Relaxed structures from a DFT study of O substituting for N at the Σ13 (510)[001] symmetric tilt grain boundary in rock-salt TiN

They can include metastable forms and reference structures, such as a clean host or a free molecule. Learned potentials proposed many of the starting structures, and made any amorphous part.

A slab (N115OTi116), relaxed in r2SCAN with the first 24 atoms held:
232
Lattice="8.4644 0 0 4.2322 10.79 0 0 0 38.02" pbc="T T F"
Ti 5.29 3.274 17.251
Ti 9.522 3.274 17.251
N 3.174 3.238 17.423
N 7.406 3.238 17.423
Ti 3.174 5.272 17.746
Ti 7.406 5.272 17.746
N 5.29 5.307 17.882
N 9.522 5.307 17.882
Ti 5.29 7.287 18.041
Ti 9.522 7.287 18.041
N 3.174 7.418 18.047
N 7.406 7.418 18.047
Ti 3.174 7.287 19.978
Ti 7.406 7.287 19.978
N 5.29 7.418 19.972
N 9.522 7.418 19.972
N 3.174 5.307 20.137
N 7.406 5.307 20.137
Ti 5.29 5.272 20.273
Ti 9.522 5.272 20.273
N 5.29 3.238 20.596
N 9.522 3.238 20.596
Ti 3.174 3.274 20.768
Ti 7.406 3.274 20.768
N 3.174 3.52 6.509
N 7.406 3.52 6.509
Ti 5.29 3.596 6.67
Ti 9.523 3.596 6.67
N 5.29 5.489 6.953
N 9.522 5.489 6.953
Ti 3.174 5.467 7.142
Ti 7.406 5.467 7.142
N 3.174 7.522 7.371
N 7.406 7.522 7.371
Ti 5.29 7.483 7.55
Ti 9.522 7.483 7.55
N 5.29 9.543 7.756
N 9.522 9.543 7.756
Ti 7.407 9.509 7.935
Ti 11.639 9.509 7.935
N 3.173 0.772 8.167
N 7.405 0.772 8.167
Ti 1.058 0.719 8.309
Ti 5.29 0.719 8.309
Ti 3.174 2.769 8.467
Ti 7.406 2.769 8.467
N 5.29 2.894 8.526
N 9.522 2.894 8.526
N 3.174 4.983 9.043
N 7.406 4.983 9.043
Ti 5.29 4.983 9.091
Ti 9.522 4.983 9.091
Ti 3.175 7.076 9.528
N 5.291 7.058 9.483
Ti 7.407 7.076 9.528
N 9.523 7.058 9.483
Ti 5.29 9.124 9.913
N 7.406 9.142 9.88
Ti 9.522 9.124 9.913
N 11.638 9.142 9.88
N 1.058 0.418 10.277
Ti 3.174 0.426 10.313
N 5.29 0.418 10.277
Ti 7.406 0.426 10.313
Ti 1.058 2.509 10.607
Ti 5.29 2.509 10.607
N 3.174 2.49 10.662
N 7.406 2.49 10.662
Ti 3.174 4.557 11.086
N 5.29 4.555 11.148
Ti 7.406 4.557 11.086
N 9.522 4.555 11.148
Ti 5.29 6.639 11.528
Ti 9.522 6.639 11.528
N 3.174 6.628 11.576
N 7.406 6.628 11.576
Ti 7.406 8.716 11.927
Ti 11.638 8.716 11.927
N 5.29 8.711 11.97
N 9.522 8.711 11.97
N 3.174 0.008 12.348
N 7.406 0.008 12.348
Ti 1.058 0.014 12.355
Ti 5.29 0.014 12.355
N 1.058 2.087 12.734
N 5.29 2.087 12.734
Ti 3.174 2.079 12.797
Ti 7.406 2.079 12.797
Ti 5.29 4.131 13.227
Ti 9.522 4.131 13.227
N 3.174 4.154 13.179
N 7.406 4.154 13.179
Ti 3.174 6.221 13.648
N 5.29 6.222 13.606
Ti 7.406 6.221 13.648
N 9.522 6.222 13.606
N 7.406 8.306 14.016
N 11.639 8.306 14.016
Ti 5.29 8.298 14.05
Ti 9.523 8.298 14.05
N 5.29 10.386 14.417
Ti 7.406 10.373 14.385
N 9.522 10.386 14.417
Ti 11.638 10.373 14.385
Ti 1.058 1.674 14.823
N 3.174 1.658 14.848
Ti 5.29 1.674 14.823
N 7.406 1.658 14.848
Ti 3.174 3.738 15.257
N 5.29 3.724 15.299
Ti 7.406 3.738 15.257
N 9.522 3.724 15.299
N 3.174 5.796 15.722
Ti 5.29 5.799 15.668
N 7.406 5.796 15.722
Ti 9.522 5.799 15.668
N 5.29 7.919 16.087
N 9.522 7.919 16.087
Ti 3.174 7.978 16.138
Ti 7.407 7.978 16.138
Ti 5.29 10.064 16.381
Ti 9.522 10.064 16.381
N 7.407 10.005 16.5
N 11.639 10.005 16.5
Ti 3.173 1.26 16.796
Ti 7.405 1.26 16.796
N 1.058 1.226 16.972
N 5.291 1.226 16.972
N 3.174 1.226 21.047
N 7.407 1.226 21.047
Ti 1.057 1.26 21.222
Ti 5.289 1.26 21.223
N 5.291 10.006 21.52
N 9.523 10.005 21.519
Ti 7.406 10.065 21.638
Ti 11.639 10.065 21.638
N 3.174 7.92 21.931
N 7.406 7.92 21.931
Ti 5.29 7.976 21.882
Ti 9.522 7.978 21.88
N 5.29 5.796 22.296
N 9.522 5.797 22.297
Ti 3.173 5.8 22.352
Ti 7.407 5.8 22.353
N 3.173 3.723 22.72
N 7.406 3.723 22.719
Ti 5.29 3.739 22.762
Ti 9.522 3.738 22.757
N 1.058 1.66 23.176
Ti 3.173 1.673 23.195
N 5.29 1.659 23.171
Ti 7.406 1.674 23.196
Ti 5.29 10.373 23.631
N 7.406 10.386 23.602
Ti 9.522 10.375 23.633
N 11.638 10.386 23.602
N 5.29 8.308 24.005
Ti 7.406 8.3 23.97
N 9.523 8.306 24.004
Ti 11.639 8.299 23.969
N 3.174 6.223 24.412
Ti 5.29 6.222 24.368
N 7.406 6.223 24.412
Ti 9.522 6.22 24.37
Ti 3.171 4.131 24.788
Ti 7.409 4.131 24.788
N 5.29 4.155 24.839
N 9.522 4.155 24.84
Ti 1.058 2.082 25.238
Ti 5.29 2.079 25.221
N 3.175 2.088 25.284
N 7.405 2.088 25.285
N 1.058 0.006 25.672
Ti 3.173 0.014 25.663
N 5.29 0.005 25.67
Ti 7.407 0.014 25.663
N 7.406 8.712 26.05
N 11.638 8.712 26.05
Ti 5.29 8.719 26.091
Ti 9.522 8.713 26.091
N 5.29 6.63 26.441
N 9.522 6.629 26.443
Ti 3.179 6.639 26.489
Ti 7.402 6.638 26.489
N 3.173 4.555 26.872
Ti 5.291 4.562 26.929
N 7.407 4.555 26.872
Ti 9.522 4.566 26.939
N 5.29 2.487 27.346
N 1.058 2.489 27.356
Ti 3.18 2.508 27.412
Ti 7.4 2.508 27.412
Ti 1.058 0.426 27.714
N 3.174 0.417 27.742
Ti 5.291 0.421 27.704
N 7.406 0.417 27.741
N 5.29 9.141 28.14
Ti 7.41 9.124 28.107
N 9.522 9.139 28.139
Ti 11.635 9.124 28.107
N 3.175 7.057 28.535
Ti 5.29 7.075 28.489
N 7.406 7.058 28.535
Ti 9.523 7.071 28.494
Ti 3.171 4.982 28.937
Ti 7.409 4.983 28.937
N 5.29 4.988 28.966
N 9.522 4.977 28.983
Ti 5.29 2.777 29.505
Ti 9.523 2.769 29.476
N 3.173 2.891 29.492
N 7.406 2.892 29.492
Ti 3.175 0.72 29.711
Ti 7.404 0.72 29.711
N 5.29 0.771 29.846
N 1.057 0.784 29.877
Ti 5.291 9.518 30.084
Ti 9.522 9.505 30.085
N 7.407 9.543 30.263
N 11.636 9.543 30.263
Ti 3.187 7.477 30.471
Ti 7.393 7.477 30.471
N 9.522 7.511 30.647
N 5.29 7.531 30.65
Ti 5.29 5.485 30.869
Ti 9.523 5.495 30.87
N 3.171 5.488 31.088
N 7.41 5.489 31.088
Ti 3.265 3.586 31.34
Ti 7.317 3.587 31.34
N 5.291 3.507 31.519
O 9.522 3.521 31.504

A slab (N115OTi116), relaxed in r2SCAN with the first 24 atoms held:
232
Lattice="8.4644 0 0 4.2322 10.79 0 0 0 38.02" pbc="T T F"
Ti 5.29 3.274 17.251
Ti 9.522 3.274 17.251
N 3.174 3.238 17.423
N 7.406 3.238 17.423
Ti 3.174 5.272 17.746
Ti 7.406 5.272 17.746
N 5.29 5.307 17.882
N 9.522 5.307 17.882
Ti 5.29 7.287 18.041
Ti 9.522 7.287 18.041
N 3.174 7.418 18.047
N 7.406 7.418 18.047
Ti 3.174 7.287 19.978
Ti 7.406 7.287 19.978
N 5.29 7.418 19.972
N 9.522 7.418 19.972
N 3.174 5.307 20.137
N 7.406 5.307 20.137
Ti 5.29 5.272 20.273
Ti 9.522 5.272 20.273
N 5.29 3.238 20.596
N 9.522 3.238 20.596
Ti 3.174 3.274 20.768
Ti 7.406 3.274 20.768
N 3.176 3.52 6.509
N 7.408 3.52 6.509
Ti 5.293 3.596 6.67
Ti 9.525 3.596 6.67
N 5.292 5.489 6.953
N 9.524 5.489 6.953
Ti 3.176 5.468 7.142
Ti 7.409 5.467 7.142
N 3.176 7.522 7.371
N 7.408 7.522 7.371
Ti 5.292 7.483 7.55
Ti 9.524 7.483 7.55
N 5.292 9.543 7.756
N 9.524 9.543 7.756
Ti 7.409 9.509 7.935
Ti 11.641 9.509 7.935
N 3.175 0.772 8.167
N 7.407 0.772 8.167
Ti 1.06 0.719 8.309
Ti 5.292 0.719 8.309
Ti 3.176 2.769 8.467
Ti 7.408 2.769 8.467
N 5.292 2.894 8.526
N 9.524 2.894 8.526
N 3.176 4.983 9.044
N 7.408 4.983 9.044
Ti 5.292 4.983 9.091
Ti 9.524 4.983 9.091
Ti 3.177 7.076 9.528
N 5.293 7.058 9.483
Ti 7.409 7.076 9.528
N 9.525 7.058 9.483
Ti 5.292 9.124 9.913
N 7.408 9.143 9.881
Ti 9.524 9.124 9.913
N 11.64 9.142 9.881
N 1.06 0.418 10.277
Ti 3.176 0.426 10.313
N 5.292 0.418 10.277
Ti 7.408 0.426 10.313
Ti 1.059 2.509 10.607
Ti 5.292 2.509 10.607
N 3.176 2.49 10.662
N 7.408 2.49 10.662
Ti 3.176 4.557 11.087
N 5.292 4.555 11.149
Ti 7.408 4.557 11.087
N 9.524 4.555 11.149
Ti 5.292 6.639 11.529
Ti 9.524 6.639 11.529
N 3.176 6.628 11.576
N 7.408 6.628 11.576
Ti 7.408 8.716 11.927
Ti 11.64 8.716 11.927
N 5.292 8.711 11.97
N 9.524 8.711 11.97
N 3.175 0.008 12.348
N 7.408 0.008 12.348
Ti 1.059 0.014 12.355
Ti 5.292 0.014 12.355
N 1.059 2.087 12.734
N 5.292 2.087 12.734
Ti 3.175 2.079 12.797
Ti 7.407 2.079 12.797
Ti 5.291 4.131 13.227
Ti 9.523 4.131 13.227
N 3.175 4.154 13.179
N 7.407 4.154 13.179
Ti 3.175 6.221 13.648
N 5.292 6.222 13.606
Ti 7.407 6.221 13.648
N 9.524 6.222 13.607
N 7.408 8.306 14.016
N 11.64 8.306 14.016
Ti 5.292 8.298 14.051
Ti 9.524 8.299 14.051
N 5.291 10.386 14.417
Ti 7.407 10.373 14.386
N 9.523 10.386 14.417
Ti 11.639 10.373 14.386
Ti 1.059 1.674 14.823
N 3.175 1.658 14.848
Ti 5.291 1.674 14.823
N 7.407 1.658 14.848
Ti 3.174 3.738 15.257
N 5.29 3.724 15.299
Ti 7.407 3.738 15.258
N 9.523 3.724 15.299
N 3.175 5.796 15.722
Ti 5.291 5.799 15.668
N 7.407 5.796 15.722
Ti 9.523 5.799 15.668
N 5.291 7.919 16.088
N 9.523 7.919 16.087
Ti 3.175 7.978 16.138
Ti 7.407 7.978 16.139
Ti 5.291 10.064 16.381
Ti 9.523 10.065 16.381
N 7.408 10.005 16.5
N 11.64 10.005 16.5
Ti 3.174 1.26 16.796
Ti 7.406 1.26 16.796
N 1.059 1.226 16.972
N 5.291 1.226 16.972
N 3.175 1.225 21.046
N 7.406 1.226 21.046
Ti 1.057 1.259 21.222
Ti 5.289 1.26 21.222
N 5.29 10.005 21.518
N 9.523 10.005 21.52
Ti 7.408 10.064 21.637
Ti 11.637 10.064 21.637
N 3.174 7.918 21.932
N 7.407 7.918 21.932
Ti 5.29 7.979 21.882
Ti 9.522 7.975 21.879
Ti 3.174 5.798 22.35
N 5.29 5.796 22.296
Ti 7.406 5.799 22.35
N 9.523 5.797 22.301
N 3.174 3.724 22.719
N 7.406 3.724 22.719
Ti 5.29 3.737 22.763
Ti 9.522 3.737 22.759
N 1.058 1.658 23.171
Ti 3.173 1.675 23.195
N 5.29 1.657 23.172
Ti 7.407 1.675 23.195
Ti 5.29 10.373 23.632
N 7.406 10.385 23.602
Ti 9.523 10.371 23.632
N 11.638 10.385 23.601
N 5.29 8.307 24.003
Ti 7.409 8.296 23.968
N 9.523 8.307 24.004
Ti 11.636 8.296 23.968
N 3.175 6.222 24.413
Ti 5.29 6.22 24.364
N 7.405 6.222 24.414
Ti 9.522 6.224 24.382
Ti 3.173 4.133 24.786
Ti 7.407 4.133 24.786
N 5.29 4.153 24.84
N 9.522 4.153 24.839
Ti 1.058 2.077 25.222
Ti 5.289 2.078 25.227
N 3.174 2.089 25.283
N 7.407 2.089 25.283
N 1.058 0.007 25.669
Ti 3.172 0.012 25.664
N 5.29 0.007 25.668
Ti 7.408 0.012 25.664
Ti 5.29 8.721 26.088
N 7.406 8.709 26.052
Ti 9.521 8.723 26.094
N 11.638 8.709 26.052
N 5.29 6.629 26.44
N 9.523 6.631 26.448
Ti 3.181 6.635 26.496
Ti 7.399 6.635 26.496
N 3.174 4.553 26.872
Ti 5.29 4.555 26.929
N 7.405 4.553 26.872
Ti 9.522 4.551 26.938
N 1.058 2.486 27.355
Ti 3.177 2.513 27.407
N 5.29 2.487 27.352
Ti 7.403 2.513 27.407
Ti 1.057 0.429 27.699
N 3.173 0.417 27.739
Ti 5.292 0.419 27.704
N 7.408 0.417 27.739
N 5.29 9.144 28.134
Ti 7.42 9.118 28.114
N 9.522 9.139 28.144
Ti 11.625 9.118 28.114
N 3.178 7.058 28.539
Ti 5.29 7.074 28.488
N 7.403 7.058 28.54
Ti 9.523 7.067 28.466
Ti 3.159 4.992 28.934
Ti 7.421 4.992 28.934
N 5.29 4.978 28.969
N 9.522 4.974 28.98
Ti 5.29 2.752 29.526
Ti 9.522 2.761 29.541
N 3.176 2.894 29.487
N 7.405 2.895 29.487
Ti 3.167 0.715 29.707
Ti 7.411 0.715 29.707
N 1.058 0.775 29.858
N 5.29 0.77 29.862
Ti 5.291 9.536 30.076
Ti 9.522 9.581 30.07
N 7.417 9.53 30.286
N 11.627 9.53 30.286
Ti 3.274 7.477 30.472
Ti 7.306 7.478 30.472
N 5.29 7.524 30.65
O 9.522 7.522 30.642
Ti 5.289 5.442 30.875
Ti 9.523 5.401 30.887
N 3.166 5.503 31.082
N 7.413 5.503 31.082
Ti 3.205 3.594 31.342
Ti 7.377 3.594 31.343
N 5.29 3.5 31.514
N 9.521 3.526 31.503

A slab (N115OTi116), relaxed in r2SCAN with the first 24 atoms held:
232
Lattice="8.4644 0 0 4.2322 10.79 0 0 0 38.02" pbc="T T F"
Ti 5.29 3.274 17.251
Ti 9.522 3.274 17.251
N 3.174 3.238 17.423
N 7.406 3.238 17.423
Ti 3.174 5.272 17.746
Ti 7.406 5.272 17.746
N 5.29 5.307 17.882
N 9.522 5.307 17.882
Ti 5.29 7.287 18.041
Ti 9.522 7.287 18.041
N 3.174 7.418 18.047
N 7.406 7.418 18.047
Ti 3.174 7.287 19.978
Ti 7.406 7.287 19.978
N 5.29 7.418 19.972
N 9.522 7.418 19.972
N 3.174 5.307 20.137
N 7.406 5.307 20.137
Ti 5.29 5.272 20.273
Ti 9.522 5.272 20.273
N 5.29 3.238 20.596
N 9.522 3.238 20.596
Ti 3.174 3.274 20.768
Ti 7.406 3.274 20.768
N 3.174 3.52 6.509
N 7.406 3.52 6.509
Ti 5.291 3.596 6.67
Ti 9.523 3.596 6.67
N 5.29 5.489 6.953
N 9.522 5.489 6.953
Ti 3.175 5.467 7.142
Ti 7.407 5.467 7.142
N 3.174 7.522 7.371
N 7.406 7.522 7.371
Ti 5.29 7.483 7.55
Ti 9.523 7.483 7.55
N 5.29 9.543 7.756
N 9.522 9.543 7.756
Ti 7.407 9.509 7.935
Ti 11.639 9.509 7.935
N 3.174 0.772 8.167
N 7.406 0.772 8.167
Ti 1.058 0.719 8.309
Ti 5.29 0.719 8.309
Ti 3.174 2.769 8.467
Ti 7.406 2.769 8.467
N 5.29 2.894 8.526
N 9.522 2.894 8.526
N 3.174 4.983 9.043
N 7.406 4.983 9.043
Ti 5.29 4.983 9.091
Ti 9.523 4.983 9.091
Ti 3.175 7.076 9.528
N 5.291 7.058 9.483
Ti 7.407 7.076 9.528
N 9.523 7.058 9.483
Ti 5.29 9.124 9.913
N 7.407 9.142 9.88
Ti 9.523 9.124 9.913
N 11.639 9.142 9.88
N 1.058 0.418 10.277
Ti 3.174 0.426 10.313
N 5.291 0.418 10.277
Ti 7.407 0.426 10.313
Ti 1.058 2.509 10.607
Ti 5.29 2.509 10.607
N 3.174 2.49 10.662
N 7.406 2.49 10.662
Ti 3.175 4.557 11.086
N 5.29 4.555 11.148
Ti 7.407 4.557 11.086
N 9.522 4.555 11.148
Ti 5.29 6.639 11.528
Ti 9.523 6.639 11.528
N 3.174 6.628 11.576
N 7.406 6.628 11.576
Ti 7.406 8.716 11.927
Ti 11.638 8.716 11.927
N 5.29 8.711 11.97
N 9.523 8.711 11.97
N 3.174 0.008 12.348
N 7.406 0.008 12.348
Ti 1.058 0.014 12.355
Ti 5.29 0.014 12.355
N 1.058 2.087 12.734
N 5.29 2.087 12.734
Ti 3.174 2.079 12.797
Ti 7.406 2.079 12.797
Ti 5.29 4.131 13.227
Ti 9.522 4.131 13.227
N 3.174 4.154 13.179
N 7.406 4.154 13.179
Ti 3.174 6.221 13.648
N 5.29 6.222 13.607
Ti 7.406 6.221 13.648
N 9.523 6.222 13.606
N 7.407 8.306 14.016
N 11.639 8.306 14.016
Ti 5.291 8.298 14.05
Ti 9.523 8.298 14.05
N 5.29 10.386 14.417
Ti 7.406 10.373 14.386
N 9.522 10.386 14.417
Ti 11.638 10.373 14.386
Ti 1.058 1.674 14.823
N 3.174 1.658 14.848
Ti 5.29 1.674 14.823
N 7.406 1.658 14.848
Ti 3.174 3.738 15.257
N 5.29 3.724 15.299
Ti 7.406 3.738 15.257
N 9.522 3.724 15.299
N 3.174 5.796 15.722
Ti 5.29 5.799 15.668
N 7.406 5.796 15.722
Ti 9.522 5.799 15.668
N 5.29 7.919 16.087
N 9.523 7.919 16.087
Ti 3.175 7.977 16.138
Ti 7.406 7.977 16.138
Ti 5.29 10.064 16.381
Ti 9.522 10.064 16.381
N 7.407 10.005 16.5
N 11.639 10.005 16.499
Ti 3.173 1.26 16.796
Ti 7.405 1.26 16.796
N 1.058 1.226 16.972
N 5.291 1.226 16.972
N 3.173 1.225 21.047
N 7.408 1.225 21.046
Ti 1.057 1.26 21.222
Ti 5.29 1.259 21.223
N 5.291 10.005 21.525
N 9.523 10.005 21.518
Ti 7.406 10.064 21.637
Ti 11.639 10.064 21.637
N 3.175 7.92 21.932
N 7.406 7.92 21.932
Ti 5.29 7.977 21.88
Ti 9.523 7.978 21.883
N 5.29 5.797 22.297
N 9.522 5.795 22.297
Ti 3.176 5.8 22.352
Ti 7.405 5.8 22.352
N 3.174 3.723 22.719
N 7.406 3.723 22.719
Ti 5.29 3.738 22.76
Ti 9.522 3.738 22.761
N 1.058 1.659 23.17
Ti 3.174 1.672 23.195
N 5.29 1.658 23.17
Ti 7.406 1.672 23.195
Ti 5.29 10.376 23.642
N 7.406 10.385 23.603
Ti 9.522 10.371 23.63
N 11.638 10.385 23.603
N 5.29 8.306 24.006
Ti 7.406 8.299 23.968
N 9.523 8.305 24.006
Ti 11.64 8.299 23.968
N 3.175 6.223 24.414
Ti 5.29 6.219 24.366
N 7.406 6.223 24.413
Ti 9.522 6.222 24.369
Ti 3.174 4.132 24.79
Ti 7.406 4.132 24.79
N 5.29 4.154 24.838
N 9.522 4.156 24.837
Ti 1.058 2.085 25.222
Ti 5.29 2.08 25.219
N 3.174 2.086 25.283
N 7.406 2.086 25.282
N 1.058 0.006 25.676
Ti 3.182 0.01 25.672
N 5.29 0.005 25.668
Ti 7.398 0.01 25.672
Ti 5.29 8.706 26.1
N 7.407 8.711 26.053
Ti 9.522 8.714 26.091
N 11.638 8.711 26.054
N 5.29 6.624 26.444
N 9.522 6.626 26.442
Ti 3.173 6.644 26.491
Ti 7.407 6.644 26.49
N 3.174 4.553 26.87
Ti 5.289 4.562 26.928
N 7.406 4.553 26.871
Ti 9.524 4.554 26.925
N 1.058 2.484 27.349
N 5.29 2.492 27.348
Ti 3.167 2.502 27.408
Ti 7.413 2.502 27.408
Ti 1.058 0.42 27.678
N 3.175 0.421 27.744
Ti 5.29 0.425 27.703
N 7.406 0.421 27.744
N 5.29 9.145 28.148
Ti 7.395 9.135 28.115
N 9.523 9.127 28.14
Ti 11.65 9.135 28.114
Ti 9.522 7.045 28.498
N 3.174 7.053 28.538
Ti 5.29 7.076 28.497
N 7.406 7.053 28.538
Ti 3.175 4.964 28.932
Ti 7.405 4.962 28.933
N 5.29 4.982 28.976
N 9.523 4.974 28.976
Ti 5.292 2.811 29.535
N 3.17 2.877 29.494
N 7.409 2.876 29.495
Ti 9.52 2.9 29.503
Ti 3.266 0.728 29.709
Ti 7.313 0.729 29.709
O 1.058 0.789 29.816
N 5.289 0.769 29.855
Ti 5.29 9.434 30.106
Ti 9.522 9.49 30.086
N 7.39 9.562 30.283
N 11.654 9.562 30.283
Ti 3.159 7.481 30.47
Ti 7.421 7.481 30.469
N 5.29 7.527 30.656
N 9.522 7.521 30.662
Ti 5.29 5.475 30.881
Ti 9.522 5.473 30.889
N 3.172 5.485 31.069
N 7.409 5.485 31.069
Ti 3.17 3.593 31.353
Ti 7.412 3.593 31.354
N 5.289 3.524 31.507
N 9.523 3.503 31.518
